DFT results

HSE06 on r²SCAN geometries predicts that a Ga atom (bonded to 5 O; 3.50 Å from the defect) at interstitial H (charge -1; as H on metal; nearest metals In at 1.8 Å, Zn at 2.0 Å, Ga at 2.9 Å, Ga at 3.0 Å and Ga at 3.2 Å) in amorphous form of InGaZnO4 (remark: such values missed their lab check; a learned potential made the glass; usually not the lowest form at this charge; includes a lasting rearrangement of the glass) has a ⁷¹Ga quadrupolar coupling constant C_Q of 23.5 MHz.